{"formula": "Ba2 Pt4 Sb3 Sr1", "sg": "P-4m2, no. 115", "xc": "r2SCAN+rVV10", "V_zz(Ba) [×10²¹ V/m²]": -5.55, "asymmetry parameter of the electric field gradient at Ba": 0.76, "magnitude of the Ba quadrupole coupling constant [MHz]": 31.7, "position of the highest-frequency peak in the barium NQR spectrum [MHz]": 17.3, "V_zz(Sr) [×10²¹ V/m²]": 9.37, "asymmetry parameter of the electric field gradient at Sr": 0.00}
{"formula": "Ga3 Ge2 Pd1 Sc3", "sg": "P-62m, no. 189", "xc": "DFT (r2SCAN)", "V_zz(Ge) [×10²¹ V/m²]": -9.64, "asymmetry parameter of the electric field gradient at Ge": 0.00, "magnitude of the Ge quadrupole coupling constant [MHz]": 45.7, "position of the highest-frequency peak in the germanium NQR spectrum [MHz]": 7.61}
{"formula": "Ag1 Cl6 In1 K2", "sg": "P21/c, no. 14", "xc": "r2SCAN+rVV10", "V_zz(In) [×10²¹ V/m²]": 0.93, "asymmetry parameter of the electric field gradient at In": 0.43, "magnitude of the In quadrupole coupling constant [MHz]": 17.3, "position of the highest-frequency peak in the indium NQR spectrum [MHz]": 2.85}
{"formula": "Ca2 Pt1 Rh3 Sn4", "sg": "P-4m2, no. 115", "xc": "DFT (r2SCAN)", "V_zz(Ca) [×10²¹ V/m²]": 1.14, "asymmetry parameter of the electric field gradient at Ca": 0.09, "magnitude of the Ca quadrupole coupling constant [MHz]": 1.13, "position of the highest-frequency peak in the calcium NQR spectrum [MHz]": 0.241}
{"formula": "CaPd2SbH", "sg": "Cmcm", "xc": "DFT (r2SCAN)", "V_zz(Ca) [×10²¹ V/m²]": 0.73, "asymmetry parameter of the electric field gradient at Ca": 0.07, "magnitude of the Ca quadrupole coupling constant [MHz]": 0.716, "position of the highest-frequency peak in the calcium NQR spectrum [MHz]": 0.153, "V_zz(Pd) [×10²¹ V/m²]": -4.66, "asymmetry parameter of the electric field gradient at Pd": 0.56}
{"formula": "C20H22CdN8O6", "sg": "P-1", "xc": "r2SCAN+rVV10", "V_zz(Cd) [×10²¹ V/m²]": -7.33, "asymmetry parameter of the electric field gradient at Cd": 0.24}
{"formula": "Al1 Ba2 Ge3 Zn4", "sg": "P-4m2, no. 115", "xc": "DFT (r2SCAN)", "V_zz(Ba) [×10²¹ V/m²]": 4.76, "asymmetry parameter of the electric field gradient at Ba": 0.69, "magnitude of the Ba quadrupole coupling constant [MHz]": 27.2, "position of the highest-frequency peak in the barium NQR spectrum [MHz]": 14.6, "V_zz(Al) [×10²¹ V/m²]": -3.60, "asymmetry parameter of the electric field gradient at Al": 0.00}
{"formula": "Cs1 O1 P1 S2", "sg": "Immm, no. 71", "xc": "r2SCAN+rVV10", "V_zz(O) [×10²¹ V/m²]": 11.1, "asymmetry parameter of the electric field gradient at O": 0.81, "magnitude of the O quadrupole coupling constant [MHz]": 6.88, "position of the highest-frequency peak in the oxygen NQR spectrum [MHz]": 1.88, "V_zz(S) [×10²¹ V/m²]": 17.7, "asymmetry parameter of the electric field gradient at S": 0.31}
{"formula": "Ba3 La3 Te8 Y1", "sg": "R-3m, no. 166", "xc": "r2SCAN+rVV10", "V_zz(Ba) [×10²¹ V/m²]": -3.19, "asymmetry parameter of the electric field gradient at Ba": 0.06, "magnitude of the Ba quadrupole coupling constant [MHz]": 18.2, "position of the highest-frequency peak in the barium NQR spectrum [MHz]": 9.10, "V_zz(La) [×10²¹ V/m²]": -1.32, "asymmetry parameter of the electric field gradient at La": 0.45}
{"formula": "(NH4)2Fe(C2O4)Cl3·2H2O", "sg": "P21/m", "xc": "r2SCAN+U+rVV10", "V_zz(Fe) [×10²¹ V/m²]": 2.14, "asymmetry parameter of the electric field gradient at Fe": 0.46, "V_zz(C) [×10²¹ V/m²]": 3.62, "asymmetry parameter of the electric field gradient at C": 0.46}
{"formula": "C24H24CuN6O14S2", "sg": "P-1", "xc": "r2SCAN+rVV10", "V_zz(Cu) [×10²¹ V/m²]": 4.90, "asymmetry parameter of the electric field gradient at Cu": 0.88, "magnitude of the Cu quadrupole coupling constant [MHz]": 26.1, "position of the highest-frequency peak in the copper NQR spectrum [MHz]": 14.6, "V_zz(S) [×10²¹ V/m²]": 17.0, "asymmetry parameter of the electric field gradient at S": 0.84}
{"formula": "Cr3 O24 P6 W1", "sg": "P1, no. 1", "xc": "r2SCAN+U", "V_zz(W) [×10²¹ V/m²]": -2.29, "asymmetry parameter of the electric field gradient at W": 0.63}